Simulation summary

Within HSE06 on r²SCAN geometries, an O atom (neighbours Ga at 1.98 Å (which has 4 O), In at 2.13 Å (5 O), Zn at 2.16 Å (5 O), In at 2.20 Å (5 O); 2.27 Å from the defect) at an O vacancy (charge +2; the missing O was bonded to 1 In, 2 Ga and 1 Zn; nearest metals Ga at 2.3 Å, In at 2.4 Å, Ga at 2.5 Å, Ga at 2.8 Å and Zn at 2.9 Å) in amorphous InGaZnO4 (remark: such values missed their lab check; a learned potential made the glass) is found to have a C_Q(¹⁷O) of 3.26 MHz and an electric-field-gradient (EFG) asymmetry η of 0.13.